{"compound": "A15 Cr3Ge", "system": "(001) plane strained biaxially by -1%", "method": "r²SCAN", "ρ [g/cc]": 8.195, "average distance from each atom to its closest neighbor [Å]": 2.323, "minimum first-shell coordination distance d_min of Cr [Å]": 2.244, "maximum first-shell Cr–neighbour separation r_max [Å]": 2.789, "lattice strain perpendicular to the (001) planes [%]": 0.580, "measured": "unstrained Cr3Ge (cubic, Pm-3n): density = 7.28 g/cm³"}
{"compound": "In2S", "space_group": "P-3m1", "method": "r²SCAN", "ρ [g/cc]": 5.690, "average distance from each atom to its closest neighbor [Å]": 2.842, "lattice constant a [Å]": 3.992, "unit-cell parameter c [Å]": 5.532, "mean S-site bond distance (CN = 6) [Å]": 2.842, "measured": "In2S (phase not stated): density = 5.87 g/cm³"}